Sn substituted at Cu sites of the θ-CuAl2(001)/TiN(001) coincidence interface, Al-terminated on the θ-CuAl2 side, areal solute density 1/0.72 nm⁻², commensurate 1:4 surface cells, θ = 0°, ε(TiN) = 0.3%, 0.3%
functional: r²SCAN
remark: not checked against measurements; an idealized interface, with no sites tried inside the TiN
free surface segregation energy, bulk CuAl2 substitutional site → CuAl2 fracture surface (negative when surface-bound): -1.61 eV

Mn substituting for Cu at the coincidence interface of Al-terminated θ-CuAl2(001) with Ti(0001), A = 1.08 nm² per solute, coincidence lattice of 3:15 surface meshes, azimuthal rotation 15°, Ti strained by 0.1% and -3.6%
functional: r²SCAN
remark: not checked against measurements; an idealized interface, with no sites tried inside the Ti; the partner has distorted; the host has moments that may be an artifact; the interface was relaxed in a higher electronic state; the conductor would break within itself first; the fracture surfaces are metastable
ΔE_seg (substitutional in bulk CuAl2 → Ti fracture surface, negative means binding): 0.52 eV